Calculated properties

crystal	space group	case	theory	remark	result
bare Ta(110)	-	adsorbed product of the step BH3 → BH2* + H*, coverage 0.81 per nm²	r2SCAN on r2SCAN+rVV10 geometries	the product may have lower forms	Φ (with adsorbate) 4.75 eV
Al0.25Ga0.75As grown pseudomorphically on GaAs(001)	-	Ga atom (bonded to 3 As at 2.46 to 2.51 Å and 1 Ga at 2.49 Å; bonded to the added Ga; 6.5 Å into the Al0.25Ga0.75As from the interface) at Ga on As's site (charge -1; spin moment 1 μB; 4.9 Å into the Al0.25Ga0.75As from the interface) in a stack	HSE06 ΔSCF	atoms' shifts narrowly missed their lab check; one small model of the interface; the alloy is an ordered stand-in; the mean of any spin-split line; not converged with the cell's size	defect-induced shift in the Ga 2p binding energy of the same atom -0.83 eV
N_Si near the Si4O5N2/Si(001) interface	-	in the silicon, 2.1 Å away from interface 1	TASK	one site in one model; shallow levels aren't counted; includes a wider rearrangement of the stack	ground-state charge state in the p-type limit (E_F at the Si VBM) 1 e; q at E_F = E_CBM of Si -1 e
t-tellurium	-	Ag_i defect	DD-RSH-CAM	a lower state may be missing; this method missed its lab check	highest thermodynamically stable charge state 1 e; lowest stable charge state q 0.00 e
bare W(110)	-	C atom (in C11H10Co2O5; bonded to O and Co, and to 4 W of the surface) of the adsorbed product of the step CCTBA → CO* + C11H10Co2O5* (CCTBA dissociates at its Co-C bond), coverage 0.88 per nm²	PBEsol ΔSCF on r2SCAN+rVV10 geometries	not checked against measurements; the product may have lower forms	core-level C 1s binding-energy shift (relative to C bonded to O and Co in gaseous CCTBA, a mean over 6 such atoms, after adding the adsorbate-free surface's work function) -3.55 eV
reaction Rh(cod)(Cp)* → Rh(cod)* + (Cp)* on Rh(211) precovered with 7.9 NH per nm²	-	1.78 nm² cell, cod: 1,5-cyclooctadiene	optB88-vdW//rev-vdW-DF2	the same calculation in rev-vdW-DF2 missed its lab check on clean surfaces' barriers; it binds differently on the clean surface	ΔE_a,app (covered − clean), with gas-phase reference states 3.70 eV
amorphous In-Ga-Zn oxide (In:Ga:Zn = 1:1:2)	-	H atom (neighbours Zn at 1.64 Å (which has 4 O), Zn at 1.79 Å (3 O); nearest O at 2.58 and 2.73 Å) at an O vacancy holding one H (charge -1; as H on metal; the missing O was bonded to 1 In and 3 Zn; nearest metals Zn at 1.7 Å, In at 1.8 Å, Zn at 2.2 Å, Zn at 2.5 Å and Zn at 3.5 Å)	HSE06 on r2SCAN geometries	such values missed their lab check, which had only other elements; a learned potential made the glass; it may ionize in a larger cell; metals trap two of the electrons, and in HSE06 such forms are almost never as stable as charge +1	quadrupolar coupling C_Q(²H) 0.072 MHz; quadrupolar asymmetry parameter η_Q 0.06
terbium-doped Hf0.5Zr0.5O2 in the polar Pca2_1 phase, Tb on 18.8% of cation sites with compensating V_O on 4.69% of O sites	-	no applied stress, random alloy modelled by one Hf13Zr13Tb6O61 SQS, single-domain, axis convention: 1 the longest axis, 3 parallel to P on the fluorite-referenced branch	r2SCAN+rVV10	not checked against measurements; the polar phase is strongly distorted; a more distorted form of the stress-free polar phase is lower	elastic stiffness coefficient c44 (Voigt notation) 54 GPa; elastic stiffness coefficient c55 (Voigt notation) 66 GPa; elastic stiffness coefficient c66 (Voigt notation) 79 GPa
wurtzite AlN	P63mc	S on N's site next to a vacancy of Al, charge +1, spin 3/2, about Cs symmetry, nucleus: Al with 4 N at 1.88 to 1.90 Å, 1.88 Å from the atom with the most spin	r2SCAN on HSE06 geometries	the ground state is unsure; the isotropic part lacks core polarization	²⁷Al Fermi contact coupling A_iso -9.44 MHz; ²⁷Al anisotropic hyperfine constant b (A∥ = a + 2b) 0.22 MHz
a-GeS2	-	one Cl2 molecule	transition-state theory on r2SCAN on r2SCAN+rVV10 geometries	not checked against measurements; a learned potential made the glass; may hold only below about 10^3 Pa; for the intact gas, which may also react with the glass; uncertain by an order of magnitude or more; a real film may be far more permeable; in some cells the gas reacts beyond the saddle, or the barrier is only a lower bound for its path, or one of the path's saddles is unconfirmed, so the barrier may be too low	decadic logarithm of the gas permeability coefficient in mol/(m s Pa), low-concentration limit, 25 °C, median of 5 model cells -34.1
barium-doped Hf0.5Zr0.5O2 in the polar Pca2_1 phase, Ba on 6.25% of cation sites with compensating V_O on 3.12% of O sites	-	(111) film, in-plane biaxial strain 0%, a single quasi-random Hf15Zr15Ba2O62 configuration	r2SCAN+rVV10	not checked against measurements	orientationally averaged static dielectric constant, clamped cell 23.4; out-of-plane static relative permittivity of the film, strain-clamped 23.9; average high-frequency dielectric constant ε_∞ 4.84; ε_a at fixed strain (static, long axis) 21.1; static relative permittivity ε_r along the b axis at constant strain 23.4; clamped static relative permittivity along the polar axis c 25.8
bare amorphous Al2O3 substrate	-	surface O atom (bonded to Al, and to C of the adsorbate; 0.6 Å above the adsorbate-free surface's top heavy atom) beside reacted CF2 (split into CF (on Al and O) and F (on Al)), θ = 0.90 nm⁻²	r2SCAN ΔSCF on r2SCAN+rVV10 geometries	its lab check passed, but had no case like this; one small patch, and a learned potential made the glass; other products may be lower; less sure, as electrons probably drifted into a level that the hole pulls down	binding energy E_b of the oxygen 1s level with respect to the vacuum level of the surface without adsorbates (calibrated to one measured line) 539.62 eV; O 1s BE shift from the substrate signal 2.75 eV; O 1s core-level shift from the substrate line (final-state part only) 0.67 eV